Simulation summary

Compound  Functional  Remark  Segregation energy from its most stable site in bulk Ru (negative if bound) [eV]
Ag grain-boundary diffusion in the (11-22)[1-100] symmetric tilt GB of HCP Ru  r²SCAN  this method missed its lab check  -0.47